Calculated properties

formula, space group, system, theory, remark, result
MgLaNO, Pca21, -, mBJ, doubtful, orientationally averaged effective hole mass (harmonic average) 0.929 mₑ
MgBi2Te4, R-3m, -, optB88-vdW, -, orientationally averaged effective hole mass (harmonic average) 0.171 mₑ
Ba2I6Sr, "P-62m, hexagonal", -, r2SCAN, doubtful, orientationally averaged effective hole mass (harmonic average) 0.963 mₑ
O6Si2SrZn, "R-3, rhombohedral", -, SOGGA, -, orientationally averaged effective hole mass (harmonic average) 1.871 mₑ
ScY2AlGaN5, Cm, -, PBEsol, -, orientationally averaged effective hole mass (harmonic average) 1.911 mₑ; shear modulus (VRH average) 43.63 GPa; isotropic Young's modulus in the Voigt–Reuss–Hill (VRH) scheme 118.4 GPa; VRH Poisson's ratio 0.357; longitudinal wave speed c_L in a polycrystal 6.463 km s⁻¹
C22F14, "P2_1/c, monoclinic", -2% equibiaxial strain in (010), r2SCAN+D3(BJ), -, orientationally averaged effective hole mass (harmonic average) 2.363 mₑ
Br6CaSi, "R-3, rhombohedral", -, PBEsol, -, orientationally averaged effective hole mass (harmonic average) 1.528 mₑ
ordered SnTe0.25S1.75, "P3m1, trigonal", "biaxially strained by +3% in the (0001) plane, cell otherwise fixed", LDA, -, orientationally averaged effective hole mass (harmonic average) 0.329 mₑ; ΔE vs. the undeformed cell 19.13 meV atom⁻¹; half-trace of the in-plane stress tensor (compression negative) 4.181 GPa
CS2, Cmce, -, r2SCAN+rVV10, -, orientationally averaged effective hole mass (harmonic average) 1.140 mₑ
C16H11IO, "P1, triclinic", at a pressure of 1 GPa, rVV10, -, orientationally averaged effective hole mass (harmonic average) 1.716 mₑ
ordered CdSiSb1.5P0.5, "C2, monoclinic", -, PBEsol, -, orientationally averaged effective hole mass (harmonic average) 0.089 mₑ
orpiment (As2S3), P21/c, "-3.6% uniaxial strain along [001], other dimensions held", rev-vdW-DF2, -, orientationally averaged effective hole mass (harmonic average) 0.723 mₑ; ΔE vs. the undeformed cell 10.09 meV atom⁻¹; uniaxial normal stress (compression negative) -4.031 GPa
BrClIY, "P-1, triclinic", under uniaxial strain of -0.5% in the [010] direction, LDA, -, orientationally averaged effective hole mass (harmonic average) 3.620 mₑ
C8H14O4, "P1, triclinic", at a pressure of 2 GPa, HSE06+D3(BJ), doubtful, orientationally averaged effective hole mass (harmonic average) 2.634 mₑ
O4ScY, "Cm, monoclinic", -1% equibiaxial strain in (001), rSCAN, -, orientationally averaged effective hole mass (harmonic average) 2.237 mₑ
GeO6Sn2Zn3, "P4mm, tetragonal", -, rev-vdW-DF2, -, orientationally averaged effective hole mass (harmonic average) 0.872 mₑ
O12WY6, "R-3, rhombohedral", under uniaxial strain of +2% in the [0001] direction, PBEsol, doubtful, orientationally averaged effective hole mass (harmonic average) 2.140 mₑ
C7H7ClO4, "P-1, triclinic", at a pressure of 1 GPa, rVV10, doubtful: two programs disagree under rVV10, orientationally averaged effective hole mass (harmonic average) 3.965 mₑ
BiGaO3, R-3c, -, PBEsol, -, orientationally averaged effective hole mass (harmonic average) 0.933 mₑ
Cl6KRbZr, "I-4, tetragonal", -, PBEsol, doubtful, orientationally averaged effective hole mass (harmonic average) 2.208 mₑ
Cu2HgS4Ti, "I-42m, tetragonal", under uniaxial strain of +2.25% in the [100] direction, PBEsol, doubtful: the gap is so narrow that the bands may be inverted, orientationally averaged effective hole mass (harmonic average) 0.565 mₑ
Se2Sr2Te, "I4/mmm, tetragonal", at a pressure of 2 GPa, AM05, -, orientationally averaged effective hole mass (harmonic average) 0.483 mₑ
Be2CuScTe4, "Aem2, orthorhombic", -, r2SCAN, doubtful, orientationally averaged effective hole mass (harmonic average) 0.938 mₑ
KFeF6, R-3, on the lattice of KOsF6, r2SCAN, -, orientationally averaged effective hole mass (harmonic average) 3.753 mₑ; largest single-site spin moment (m_max) 2.509 Bohr magnetons; median optical transition energy 4.830 eV
Ga5Sb2AsS3, Pmm2, -, r2SCAN+SOC, -, orientationally averaged effective hole mass (harmonic average) 0.176 mₑ
AgCr2O8Sc, "I-4m2, tetragonal", at a pressure of 4 GPa, r2SCAN, -, orientationally averaged effective hole mass (harmonic average) 1.972 mₑ
AuKSe, "Cmcm, orthorhombic", -, LDA, doubtful: it relaxed to a cell whose proportions differ from the given one's by over 8%, orientationally averaged effective hole mass (harmonic average) 0.664 mₑ
F6HfInNa, "P312, trigonal", +1% equibiaxial strain in (10-10), HSE06, doubtful, orientationally averaged effective hole mass (harmonic average) 2.018 mₑ
H4MgRb2, "I4/mmm, tetragonal", -, BEEF-vdW, doubtful, orientationally averaged effective hole mass (harmonic average) 1.224 mₑ
Cd6S4SeTe, Cm, -, BEEF-vdW, -, orientationally averaged effective hole mass (harmonic average) 0.268 mₑ
Al7P6Sb, Cm, +0.75% uniaxial strain along [010], PBEsol, -, orientationally averaged effective hole mass (harmonic average) 0.353 mₑ; ΔE vs. the undeformed cell 0.410 meV atom⁻¹; uniaxial normal stress (compression negative) 0.849 GPa
HfO6SiZr, "P3m1, trigonal", in the HfZrTiO6 lattice, r2SCAN, -, orientationally averaged effective hole mass (harmonic average) 1.347 mₑ